DFT results

monoclinic Ba2BiTaO6, +0.5% (001) biaxial strain
functional: DFT-PBEsol
longest Bi–neighbour distance in the first coordination sphere: 2.347 Å
lattice strain perpendicular to the (001) planes: -0.490 %

orthorhombic BiNiO3 (Pnma)
functional: DFT (LDA)
longest Bi–neighbour distance in the first coordination sphere: 2.564 Å

BiPO4 (#63), +2.25% (010) biaxial strain
functional: DFT-PBEsol
longest Bi–neighbour distance in the first coordination sphere: 2.664 Å
lattice strain perpendicular to the (010) planes: -1.062 %

beta-BiI (#12), +2.4% (100) biaxial strain
functional: r2SCAN+D3(BJ)
longest Bi–neighbour distance in the first coordination sphere: 3.133 Å
lattice strain perpendicular to the (100) planes: -2.015 %

Bi2Se3 (#62), +2% (100) biaxial strain
functional: PBE+D3(BJ)
longest Bi–neighbour distance in the first coordination sphere: 3.439 Å
lattice strain perpendicular to the (100) planes: -1.760 %

In2Al2PBi3 (Pmm2), -2.4% biaxial strain in the (010) plane
functional: DFT-PBEsol
longest Bi–neighbour distance in the first coordination sphere: 2.855 Å
lattice strain perpendicular to the (010) planes: 2.060 %

Hg3Bi2S2Cl8 (#12), -2% (001) biaxial strain
functional: r2SCAN+D3(BJ)
longest Bi–neighbour distance in the first coordination sphere: 3.063 Å
lattice strain perpendicular to the (001) planes: 2.191 %

Bi4Te3SSe2 (#6), -2% [001] uniaxial strain
functional: PBE+D3(BJ)
longest Bi–neighbour distance in the first coordination sphere: 3.259 Å
⟨ε_⊥⟩: 0.544 %